Simulation summary

Hg₅MgSeTe₅ in P3m1, uniaxial [11̄00] strain of -1.5%
functional: PBEsol
remark: doubtful: the k-mesh, or the interpolation on it, may be too coarse
optical reflectance for 589 nm light: 37.69 %
refractive index at 589 nm: 3.245
optical constant k at λ = 589 nm: 1.676

Au3Cu4Si in P4/mmm, at 3 GPa
functional: r2SCAN
V/N: 13.8 Å3/atom

Mg2SnSe4 in I-42m
functional: PBEsol
computed minimum direct band gap: 1.560 eV

Rh₄Y₃CeP₄ in C2, biaxially strained by +2% in the (001) plane
functional: r2SCAN
cell parameter a: 5.704 Å
unit-cell edge length b: 14.59 Å
lattice parameter c: 5.475 Å
density: 6.871 g cm⁻³
average nearest-neighbour interatomic distance: 2.553 Å
smallest first-neighbour distance of rhodium: 2.334 Å

scandium fluoride in Pm3̄m
functional: PBE0
computed minimum direct band gap: 10.11 eV

Al₃Ga₂InN₆ in P3m1, biaxially strained by -2.25% in the (0001) plane
functional: PBEsol
remark: doubtful
orientationally averaged electronic relative permittivity ε_r,∞: 5.587
orientationally averaged refractive index in the long-wavelength limit: 2.364

VTi₅C₆ in C2/m
functional: PBEsol
optical reflectance for 589 nm light: 49.26 %
refractive index at 589 nm: 4.241
optical constant k at λ = 589 nm: 2.443
refractive index at 193 nm: 1.676
optical constant k at λ = 193 nm: 2.250

C₉H₅N in P1̄, biaxially strained by +0.75% in the (001) plane
functional: r2SCAN+D3(BJ)
distance from hydrogen to the furthest atom in its first coordination sphere: 1.085 Å
ε_zz (z normal to the (001) plane): -0.545 %